Calculated properties

compound; space group; system; method; electronic density of states near the Fermi level (within about 0.4 eV) [states/eV per atom]; degree of spin polarisation around E_F [%]; total magnetization of the cell [μ_B]; largest local spin magnetic moment μ_spin [μ_B]
UPS; P4/nmm; As substituting for S, 1 in 8; DFT (PBEsol); 1.621; 59.34; 14.62; 1.637